| compound | case | functional | remark | result |
|---|---|---|---|---|
| a-SiO2 terminated by OH at an areal density of 4.1 nm⁻² | band of the antisymmetric Si-Cl stretch of Cl bonded to Si (mixed with the motion of the slab's own bonds; the higher in wavenumber of 2 such; one mode per cell) at the reacting site after the step O-H* + SiCl4 → O-SiCl3* + HCl, 1.5 nm² cell | GGA-PBEsol | one small patch, and a learned potential made the glass; the product may have lower forms | d_avg of the bonds involved in the stretching mode 2.018 Å |
| Si(110) slab with H atoms on the remaining surface sites | band of the antisymmetric Ge-H stretch of GeH3 bonded to Ge (one mode per cell) at the reacting site before the step GeH3* → GeH* + H2(g) (at two bonded surface atoms (Ge-GeH3 and Ge-H)), 1.3 nm² cell | r2SCAN+rVV10 | - | d_avg of the bonds involved in the stretching mode 1.532 Å; Cartesian interatomic force constant along the bond 15.6 eV/Å² |
| (0001) surface of β-Si3N4 bearing 6.0 NH2 and 6.0 NH per square nanometer | band of the symmetric N-H stretch of hydrogen-bonded NH2 bonded to N (one mode per cell) at the reacting site after the step N-MoF5* + N2H4 → N-MoF4(NHNH2)* + HF (earlier: MoF6 binds at N-H and loses F as HF; one surface proton had also moved), 1.5 nm² cell | rev-vdW-DF2 | the product may have lower forms | d_avg of the bonds involved in the stretching mode 1.027 Å |
| hydroxylated monoclinic HfO2(-111), with 2.3 terminal OH and 2.3 bridging OH per nm² | band of the O-H stretch of hydrogen-bonded OH bonded to two Hf (one mode per cell) at the reacting site after the step O-H* + SiMe2(NMe2)2 → O-SiMe2(NMe2)* + HNMe2, 1.3 nm² cell | r2SCAN+rVV10 | the product may have lower forms | d_avg of the bonds involved in the stretching mode 0.975 Å; Cartesian interatomic force constant along the bond 43.4 eV/Å²; hydrogen-to-oxygen distance in the hydrogen bond 2.08 Å |